Calculated properties

GaN (gallium mononitride) (No. 186), wurtzite-type, compressed along [2-1-10] with transverse and shear stresses relaxed to zero
functional: r²SCAN
remark: past the first instability in r2SCAN
lowest normal-mode frequency of a small supercell at 16% compression strain (center-of-mass translations omitted, negative for an unstable mode): 2.52 THz
lowest normal-mode frequency of a small supercell at 26% compression strain (center-of-mass translations omitted, negative for an unstable mode): -5.42 THz

CeO2 (cerium(IV) oxide) (No. 225), fluorite structure, (001)[110] shear, other stress components relaxed
functional: r²SCAN
remark: past the first instability in r2SCAN
lowest phonon frequency on a small supercell's q-grid at shear strain γ = 24.5% (zone-center acoustic modes omitted, negative for an unstable mode): -1.78 THz
lowest phonon frequency on a small supercell's q-grid at shear strain γ = 28% (zone-center acoustic modes omitted, negative for an unstable mode): -2.38 THz